N2H4(ads) on freestanding ML-WS2 (not dissociated, surface concentration 0.72E14 cm-2) was studied in RPBE-D3//r2SCAN+rVV10 (remark: not checked against measurements), where its adsorption energy (negative if bound) equals -0.27 eV.

Within optB86b-vdW on r2SCAN geometries, vacancy-mediated migration of potassium in Ti5Si3 (P63/mcm, no. 193) (substituting for Ti, as a complex with a vacant Ti site) (remark: not checked against measurements; activation energies built on it missed their lab check) is found to have a migration energy along [001] of 2.82 eV, an upper bound on the 3D migration barrier of 3.97 eV and a highest saddle-point energy for solute jumps, relative to the most stable solute–vacancy pair of 2.82 eV.

Interstitial Ag in 4H-SiC (P63mc) (4H polytype, charge 0, spin 1/2, about Cs symmetry, nucleus: Si with 4 C at 1.85 to 1.91 Å and 1 Si at 2.44 Å, 2.44 Å from the atom with the most spin) was studied in hybrid DFT (HSE06) (remark: this charge is never the stable one; the isotropic part lacks core polarization), where its ²⁹Si a_iso equals -24.4 MHz and its b(²⁹Si) (A∥ = a + 2b) equals -0.65 MHz.

the reaction IrCl(CO)3* → IrCl(CO)2* + CO* on Al/Ir-terminated IrAl(110) precovered with 7.8 H per nm² (1.02 nm² cell) was studied in harmonic transition-state theory on rev-vdW-DF2 (remark: this method missed its lab check on clean surfaces' barriers; the layer rearranges into a higher form than its reference, and a lower one may exist; may be too fast, as any rise to the separated fragments isn't counted; further bonds break past the saddle), where its log₁₀ of the reaction probability per gas-surface collision at 300 °C, without blocking by the layer equals 0.0.